Calculated properties

When Sr2Bi2Se7 (strontium bismuth selenide) (Imma, #74) is calculated with MS0 (remark: doubtful: it includes the strain energy of another functional's geometry), the formation energy is -0.78 eV per atom.